First-principles data

## monoclinic hafnium dioxide (P21/c), Sn(Hf)-O(i) associate, charge -1, spin 1/2, about C1 symmetry, nucleus: O with 3 Hf at 2.04 to 2.14 Å, 2.5 Å from the atom with the most spin
HSE06 results
remark: this charge is never the stable one
isotropic ¹⁷O hyperfine coupling a: -8.79 MHz
axial ¹⁷O hyperfine coupling b (A∥ = a + 2b): -6.23 MHz
quadrupole coupling eQVzz/h of ¹⁷O: 1.06 MHz
field-gradient asymmetry η: 0.78
net spin on the atom (in its Voronoi cell): 0.034 electrons
net s spin on the atom (in its PAW sphere): 0.001 electrons